cesium hexafluoroaurate (CsAuF6) in R-3; r²SCAN; static dielectric constant: 4.4
Suzuki-type Na6CdCl8; r²SCAN; static dielectric constant: 5.4
rhombohedral ZnIn2S4 in R3m; r²SCAN and r²SCAN+rVV10; static dielectric constant: 11.9
MnVF4 in Cmmm; r²SCAN+U and HSE06; static dielectric constant: 5.5
Sr2FeScO5 in Cmc21; r²SCAN+U and HSE06; static dielectric constant: 17.2
BaLaAgTe2Se in Cmcm; r²SCAN and r²SCAN+rVV10; static dielectric constant: 14.3
Na2Mn(SO4)2 in C2/c; r²SCAN+U and HSE06; static dielectric constant: 7.5
Na2RuO3 in C2/c; r²SCAN and HSE06; static dielectric constant: 10.8
CsDyCdTe3 in Cmcm; r²SCAN and r²SCAN+rVV10; static dielectric constant: 11.8
Sr2TaN3 in C2/c; r²SCAN; static dielectric constant: 14.1
NaCl-type barium telluride; r²SCAN and r²SCAN+rVV10; static dielectric constant: 11.1
β-lithium vanadyl arsenate; r²SCAN+U and HSE06; static dielectric constant: 9.9